Calculated properties

| Crystal | Symmetry | System | Method | Remark | Result |
|---|---|---|---|---|---|
| the aqueous cleavage of the Si-Ge bond of SiH2(GeH3)-GeH3 (a cluster model of SiGe) by OH⁻ | - | 2 further explicit waters, etchant at 1 mol/L, associative path | B3LYP-D4/C-PCM | this method missed its lab check; ωB97M-V's barriers for Ge and SiGe are far above those from measured etch rates | Gibbs free energy increase at 25 °C between the two points that define the ωB97M-V barrier 50.2 kJ mol⁻¹ |
| Si on C's site near the interface of SiO2 on 4H-SiC(1-100) | - | 1.9 Å into the 4H-SiC from interface 1, at a site bonded to 4 Si | HISS | one site in one model; one charge is only metastable; the same calculation in HSE06 missed its lab check | position of the +2/+1 charge transition level relative to the valence-band maximum of 4H-SiC -0.40 eV |
| pristine Pt(111) | - | surface Pt atom (bonded to 2 H and 9 Pt; 0.1 Å above the adsorbate-free surface's top heavy atom; one of 2 alike) beside reacted Si2H6 (split into 2 × SiH (on Pt) and 4 × H (on Pt)), coverage 0.94 per nm² | PBEsol ΔSCF on r2SCAN+rVV10 geometries | its lab check passed, but had no case like this; other products may be lower | BE(Pt 4f7/2) relative to the Fermi edge with single-line experimental calibration 70.97 eV; Pt 4f7/2 binding energy shift relative to the substrate peak -0.09 eV |
| 4H-SiC | - | Si–F defect pair (Si_C–F_C), 4H polytype, charge 0, spin 1/2, on the quasi-cubic site of C and the quasi-cubic site of C, about C1 symmetry, nucleus: C with 4 Si at 1.86 to 1.89 Å, 4.98 Å from the atom with the most spin | r2SCAN on HSE06 geometries | in a test radical the isotropic part was over 25% off the all-electron value | ¹³C Fermi contact term a 28.0 MHz; dipolar ¹³C hyperfine coupling constant T (A∥ = a_iso + 2T) 2.10 MHz |
| low-density amorphous InGaZnO4 (5.53 g/cm³) | - | O atom (bonded to 3 In; 2.63 Å from the defect) at an O vacancy with one H 2.7 Å away (charge -1; as H on metal; the missing O was bonded to 2 In and 1 Zn; the metals nearest to the vacant site are Zn at 1.7 Å, In at 1.7 Å, In at 2.3 Å, Zn at 3.2 Å and In at 3.3 Å) | LAK on r2SCAN geometries | such values missed their lab check; a learned potential made the glass; metals trap two of the electrons, and in HSE06 such forms are almost never as stable as charge +1; the sign means little, as η is near 1 | electric quadrupole coupling constant C_Q of the O-17 nucleus 3.19 MHz |
| the reaction HCHO* → HCO* + H* on Mo(110) precovered with 2.3 acac per nm² | - | 1.75 nm² cell, acac: acetylacetonate | optB88-vdW//rev-vdW-DF2 | the same calculation in rev-vdW-DF2 missed its lab check on clean surfaces' barriers; the layer has a lower arrangement that the search missed; the clean surface's cell may differ in width | transition-state destabilisation relative to the clean surface, both energies referenced to the gas (positive = less stable) 0.30 eV |
| amorphous oxide of In and Ga in the atomic ratio 1:2 | - | Ga atom (with a share of the trapped electrons; neighbours O at 1.87, 1.95 and 1.97 Å; nearest metal Ga at 2.42 Å; 1.6 Å from the defect) at an O vacancy (charge 0; the missing O was bonded to 3 Ga; nearest metals Ga at 1.4 Å, Ga at 1.6 Å, Ga at 2.3 Å, In at 3.2 Å and In at 3.7 Å) | LAK on r2SCAN geometries | such values missed their lab check; a learned potential made the glass; includes a lasting rearrangement of the glass | C_Q(⁷¹Ga) -23.0 MHz; quadrupolar asymmetry 0.79 |
| amorphous indium gallium zinc oxide with an atomic ratio of In:Ga:Zn = 5:1:3 | - | O atom (bonded to 4 In; 3.23 Å from the defect) at interstitial H (charge +1; as a hydroxyl; nearest metals In at 2.5 Å, Ga at 2.5 Å, Zn at 2.9 Å, In at 2.9 Å and In at 3.1 Å) | HSE06 on r2SCAN geometries | such values missed their lab check; a learned potential made the glass; includes a lasting rearrangement of the glass | electric quadrupole coupling constant C_Q of the O-17 nucleus 3.12 MHz |
| the reaction HI* → H* + I* on Si-terminated Mo5Si3(110) | - | - | rev-vdW-DF2 | not checked against measurements | ΔE of reaction with adsorbates at infinite separation -1.99 eV |
| monoclinic ZrO2 | P21/c | H–Al defect pair (H_i–Al_Zr), charge -1, spin 1/2, about C1 symmetry, nucleus: Zr with 7 O at 2.07 to 2.32 Å, 3.32 Å from the atom with the most spin | HSE | hardly checked against measurements for such a metal; this charge is never the stable one; much of the isotropic part may be the PAW potential's error; the isotropic part is numerically unsure by about 3 MHz; the orbital term is left out, and may be large; the isotropic part lacks core polarization | smallest-magnitude principal value of the ⁹¹Zr hyperfine tensor 9.15 MHz; intermediate-magnitude principal value of the ⁹¹Zr hyperfine tensor 14.4 MHz; largest-magnitude principal value of the ⁹¹Zr hyperfine tensor 17.3 MHz |
| gaseous BCl2(OtBu) | - | name: (tert-butoxy)dichloroborane | G0W0@ωB97X-D3(BJ)//ωB97X-D3(BJ) | - | binding energy of occupied level 1, counted from the highest, with levels of like energy grouped 11.2 eV; binding energy of occupied level 2, counted from the highest, with levels of like energy grouped 11.4 eV; binding energy of occupied level 3, counted from the highest, with levels of like energy grouped 11.8 eV; binding energy of occupied level 4, counted from the highest, with levels of like energy grouped 11.9 eV; binding energy of occupied level 5, counted from the highest, with levels of like energy grouped 12.3 eV; binding energy of occupied level 6, counted from the highest, with levels of like energy grouped 12.8 eV |
| adlayer of ZrCp on Al-terminated D023-ZrAl3(110) | - | 2.45 nm² cell | rev-vdW-DF2 | not checked against measurements; at best metastable in rev-vdW-DF2; a forced packing, past saturation | adsorbate formation energy averaged over the layer, 4.5 nm⁻², with chemical potentials set by Zr(s), CH4(g) and H2(g) 4.32 eV |
| amorphous indium gallium zinc oxide with an atomic ratio of In:Ga:Zn = 1:3:2 | - | In atom (bonded to 6 O at 2.16 to 2.26 Å), defect-free, quenched sample 8 | r2SCAN with semicore states | such values missed their lab check, which had only other elements; a learned potential made the glass | ¹¹⁵In C_Q -68 MHz |
| perovskite (SrTiO3)_8 containing 6 Sr-site Ca and 6 Ti-site Hf | - | one quasi-random cell, stress-free, space group P1, pseudocubic axes a ≤ b ≤ c | DFT-LDA | not checked against measurements | cell parameter a 3.913 angstrom; b-axis lattice constant 3.921 angstrom; unit-cell dimension c 3.944 angstrom; volume per f.u. 60.48 Å³ |
| substitutional Ti_Al at the coincidence boundary between Al3Sc (111) and N-terminated wz-AlN (000-1) | - | one solute atom per 1.16 nm², matched at 4:13 surface cells, rotated by 13.9°, AlN strained by 3.2% and 3.2% | RPBE | not checked against measurements; an idealized interface, with no sites tried inside the AlN | min E_seg vs. substitutional solute in bulk Al3Sc (E_seg < 0: segregation favored) -1.02 eV |
| amorphous SiO2 with 1.4 × 10¹⁴ free OH groups/cm² | - | etch step (*O)Si(OH)3 + H2O(g) + H2O(g) → *OH + H2O(g) + Si(OH)4(g) (H2O breaking the last Si-O back bond, with a second H2O as the proton's relay; once the site has reacted with 2 H2O), at the Si that starts bonded to O at 1.62, O at 1.62, O at 1.63 and O at 1.64 Å, whose 1.64 Å bond breaks, 1.45 nm² cell | HSE06-D3(BJ)//r2SCAN+rVV10 with a CCSD(T) cluster correction | not checked against measurements; one patch of a glass that a learned potential made; one site of one small amorphous model; the surface is metastable, as it has a lower form | combined adsorption energy E_ads of both molecules in the pre-reaction complex (negative if favourable) -1.11 eV; energy of reaction for infinitely separated reactants and products 0.96 eV; relative energy of the adsorbed product state (separated reactants = 0) -0.67 eV; E_des (both gaseous products together) 1.63 eV |